DFT results

formula; symmetry; case; functional; result
ordered In0.5Ga0.5As; P3m1; neutral antisite As on the Ga sublattice, 36-atom supercell, elemental reference states; MACE-MPA-0 (machine-learned potential); formation energy E_f 1.5 eV
ordered In0.4Ga0.6P (11-20) surface; R3m; 5.9 Å thick film; GGA-PBEsol; "avg. NN distance rNN 2.391 Å; film thickness measured between the outermost atomic centers 4.694 Å; minimum atomic pair distance r_min 2.315 Å"
2H-CuGaO2 (11-20) surface; P6_3/mmc; 4.5 Å thick film; GGA-PBE; ionization potential (IP) 4.8 eV
GaIn2P3 (0 1 0) surface; Imm2; 12.1 Å thick film; HSE06@PBE; calculated minimum vertical band gap 1.790 eV
Mo5Nb (0 1 0) surface; Cmmm; 4.5 Å thick film; GGA-PBEsol; workfunction 4.5 eV
CIn4N3; Pm-3m; neutral C vacancy, 32-atom supercell, elemental reference states; GGA-PBEsol; formation energy E_f -2.9 eV
Hg2Rb (1 0 0) surface; Imma; 10.6 Å thick film; GGA-PBE; density of states within about 0.2 eV of the Fermi energy 0.553 states/eV per atom
AsBrCd2 (11-20) surface; P3m1; 4.4 Å thick film; GGA-PBEsol; calculated band gap 1.9 eV